First-principles data

[a dielectric-dependent hybrid+SOC] junction between AgNbO₃ and Ba₀.₅Sr₀.₅Zr₀.₂₅Hf₀.₇₅O₃, strained to PrScO₃ (001) (remark: this method failed a lab check: barrier for electrons): conduction band lineup (Ba₀.₅Sr₀.₅Zr₀.₂₅Hf₀.₇₅O₃ measured from AgNbO₃) = 2.52 eV
[r2SCAN] Hf₂O₆Pb (No. 136): net magnetization = 0.0 μB/atom
[r2SCAN+rVV10] Cu(110) [Fm3̄m] deposited on Pt₃Ge₂(100) [Pnma]: ideal work of separation (W_sep) = 3.66 J/m^2, d_min (film–substrate) = 2.57 angstrom, contact potential difference = -0.535 eV
[r2SCAN+rVV10 with HSE06 band edges] IrO₂(110) [P4₂/mnm]/BaTiO₃(100) [P4mm] interface (remark: this method failed a lab check: a barrier's change between two metals on one substrate): electron barrier height = 1.26 eV, hole barrier height = 2.02 eV
[r2SCAN+rVV10] La₂BiO₂(101) [I4/mmm] deposited on CdS(0001)A [P6₃mc]: d_min (film–substrate) = 2.20 angstrom, interface dipole potential step ΔV = -2.46 eV
[r2SCAN+rVV10] Pm-3m KMgH3(110) on P63/mmc MoS2(0001): ideal work of separation (W_sep) = 0.247 J/m^2, d_min (film–substrate) = 2.70 angstrom, interface dipole potential step ΔV = -0.0772 eV
[r2SCAN+rVV10 with HSE06 band edges] ScPd₃(100) [Pm3̄m]/KBr(100) [Fm3̄m] interface (remark: this method failed a lab check: a barrier's change between two metals on one substrate): electron barrier height = 2.11 eV, hole barrier height = 3.41 eV
[r2SCAN+rVV10 with HSE06 band edges] P63mc MgTe(10-10) on P-3m1 BaMg2Bi2(10-11): valence band lineup (MgTe measured from BaMg₂Bi₂) = -1.78 eV, conduction band lineup (MgTe measured from BaMg₂Bi₂) = 0.764 eV
[r2SCAN+rVV10 with HSE06 band edges] I4/mmm In(110) on Fm-3m BaS(100) (remark: this method failed a lab check: a barrier's change between two metals on one substrate): electron barrier height = 0.833 eV, hole barrier height = 2.23 eV
[r2SCAN+rVV10 with HSE06 band edges] Co₂FeAl(100) [Fm3̄m]/CaZrO₃(010) [Pnma] interface, fit 2 (remark: this method failed a lab check: a barrier's change between two metals on one substrate): electron barrier height = 2.06 eV, hole barrier height = 3.57 eV
[HSE06+SOC] junction between GaN and AlₓGa₁₋ₓN (x = 0.5625), strained to GaN (0001) (remark: this method failed a lab check: barrier for holes): valence band lineup (GaN measured from Al₀.₅₆₂₅Ga₀.₄₃₇₅N) = 0.346 eV
[r2SCAN] C₄TaW₃ (No. 187): heat of formation = -0.2 eV per atom
[r2SCAN+rVV10] Fm-3m NaF(100) on I4/mmm Ba2ZrO4(001): ideal work of separation (W_sep) = 0.459 J/m^2, d_min (film–substrate) = 2.38 angstrom, interface dipole potential step ΔV = 0.113 eV
[r2SCAN+rVV10 with HSE06 band edges] P4/nmm ThOSe(001) on Pm-3m BaSnO3(100), fit 3: valence band lineup (ThOSe measured from BaSnO₃) = 1.73 eV, conduction band lineup (ThOSe measured from BaSnO₃) = 0.453 eV
[r2SCAN+rVV10] I4/m Ti5Te4(110) on P63/mmc BN(0001), fit 2 (remark: this method failed a lab check: work of separation): ideal work of separation (W_sep) = 0.317 J/m^2
[r2SCAN] Hf₃NTa (No. 221), (100) surface: γ_surf = 2.0 J/m^2